Calculated properties

With MACE-MPA-0 (machine-learned potential), we obtain for Sr4MgO5 (I4/mmm) a lowest optical-branch frequency at the BZ center (negative for an imaginary mode) of -231.7 cm^-1.